Calculated properties

| Compound | Symmetry | Case | Method | Remark | Result |
|---|---|---|---|---|---|
| SrInP | P4/nmm | (100) surface, 10.7 Å film | HSE06 | - | density of states within about 0.2 eV of the Fermi level 0.220 states/eV per atom |
| Cd4Zn6TeS3Se6 | Pm | - | N12 | - | formation energy -0.6 eV per atom |
| MnFe4 | Fmmm | (010) surface, 3.9 Å film | r2SCAN | - | net magnetic moment 2.7 μB per atom |
| PdAu$_2$Al$_6$ (001) | Immm, #71 | film 12.6 angstroms in thickness | MS0 | - | work function 4.6 eV |
| TaMo$_3$Ge$_7$Si | Pm, #6 | neutral Mo$_{Ge}$ (next to 4 Ge, 3 Mo and 1 Ta), 24-atom host supercell | r2SCAN | - | mean outward shift of the defect site's first shell of neighbours 0.021 Å; largest shift of a host atom 0.176 Å |
| Tl$_2$Sn$_2$S$_3$ | C2/c, #15 | neutral Sn$_{Tl}$, 28-atom supercell, elemental reference states | HSE06 | doubtful: it includes the strain energy of another functional's geometry | formation energy 0.9 eV |
| AgZn$_2$Ga (110) | P4/mmm, #123 | film 4.8 angstroms in thickness | LDA | - | work function 4.7 eV |
| Mg$_3$Y$_3$IrCuZn | P3, #143 | neutral Vac$_{Mg}$, 27-atom supercell, elemental reference states | PET-MAD-S 1.6 (machine-learned potential) | - | formation energy 1.5 eV |
| Li$_2$RuBr$_6$ | R-3, #148 | - | HSE06 | - | net magnetic moment 0.2 μB per atom |
| Nb$_2$Ru$_7$Al$_5$ | P2/m, #10 | neutral Nb$_{Al}$ (next to 6 Al and 8 Ru), 28-atom host supercell | r2SCAN | doubtful: the average over energy may be far from the value at the Fermi level itself, and can even change the other way | density of states within about 0.4 eV of the Fermi level 0.383 states/eV per atom |
| Pd$_{13}$Pt$_2$Au$_{18}$ | P1, #1 | close dopant pair | MACE-MPA-0 (machine-learned potential) | - | interaction energy of the pair (negative for attraction) 0.066 eV |
| ordered PtS$_{0.25}$Se$_{1.5}$Te$_{0.25}$ | P1, #1 | As$_{S}$, 1 of 4 replaced | GFN1-xTB (tight binding) | - | density of states within about 0.4 eV of the Fermi level 0.312 states/eV per atom |
| gold(I) iodide (AuI) | C2/m, #12 | neutral Vac$_{Au}$ (site 2 of 2), I-rich case, periodic cell with 32 atoms | rev-vdW-DF2 | doubtful: it includes the strain energy of another functional's geometry | formation energy -0.4 eV |
| zirconium diselenide (ZrSe$_2$) | Pca2$_1$, #29 | (100) face, film 6.7 angstroms in thickness | PBEsol | - | surface energy 0.8 J/m² |
| ordered Sr$_{1.5}$Ca$_{0.5}$PtCuAl$_4$ | Cm, #8 | - | PET-OMat-S (machine-learned potential) | - | bulk modulus 57 GPa |
| TiAl2 | Cmmm | Sb substituting for Ti, 1 in 12 | r2SCAN | - | substitution energy 3.0 eV |
| La5Rh2Bi | Fmmm | neutral Rh-on-Bi antisite, 32-atom cell, from the pure elements | PBEsol | - | formation energy 1.2 eV |
| cesium hexafluorobromate (CsBrF$_6$) | R-3m, #166 | (11-20) face, film 5.8 angstroms in thickness | HSE06 | - | computed band gap 5.2 eV |
| HfPtPd$_2$ | Cmcm, #63 | neutral Pt$_{Hf}$, 32-atom host supercell | r2SCAN | - | mean outward shift of the defect site's first shell of neighbours -0.007 Å; largest shift of a host atom 0.050 Å |
| InSn | Pmmn | (001) surface, 13.4 Å film | HISS | doubtful: it includes the strain energy of another functional's geometry | surface energy 0.3 J/m² |
| V$_2$Ni$_9$Ga | P4/mmm, #123 | - | PBEsol | - | density of states within about 0.4 eV of the Fermi level 1.035 states/eV per atom; spin polarisation near the Fermi level 7.25 % |
| BaSrSi (110) | F-43m, #216 | film 8.2 angstroms in thickness | MS-B86bl | doubtful: it includes the strain energy of another functional's geometry | surface energy 0.5 J/m² |
| Ti$_5$Sn$_3$ | P6$_3$/mcm, #193 | Mn$_{Sn}$, 1 of 12 replaced | MACE-MPA-0 (machine-learned potential) | - | substitution energy 1.0 eV |
| Mg$_2$CoBr$_6$ | P-31m, #162 | 2D slab, 1 layer thick | HSEsol | - | computed band gap 3.7 eV |
| Ce$_2$InGe$_2$ | P4/mbm, #127 | - | PBEsol+SOC | - | net magnetic moment 0.3 μB per atom |
| Ti3Ru2Au | P4/mmm | (110) surface, 8.6 Å film | vdW-DF2 | - | density of states within about 0.2 eV of the Fermi level 0.985 states/eV per atom |
| ordered PbSe$_{0.5}$Te$_{0.5}$ (100) | I4$_1$/amd, #141 | film 12.6 angstroms in thickness | r2SCAN | - | surface energy 0.1 J/m² |
| lithium chromate (Li$_2$CrO$_4$) | R-3, #148 | F$_{O}$ (site 3 of 4), 1 of 24 replaced | r2SCAN | doubtful | computed widest gap near the Fermi level 2.213 eV |
| ScRhPtZn | F-43m | - | r2SCAN | - | volume 15 Å³ per atom |
| SrAg2TeS | Cmcm | - | r2SCAN | - | hole mass (harmonic mean over directions) 0.325 m_e |
| ordered In$_{0.75}$Al$_{0.25}$P | I-42m, #121 | neutral Vac$_{Al}$, 32-atom host supercell | r2SCAN | doubtful | net spin moment of the cell 0.187 μB; largest spin moment on one atom 0.016 μB |
| ordered Mg$_{0.5}$Cd$_{0.25}$Hg$_{0.25}$Te | I-4, #82 | neutral Te$_{i}$, 32-atom supercell, elemental reference states | r2SCAN+rVV10 | doubtful: it includes the strain energy of another functional's geometry | formation energy 1.6 eV |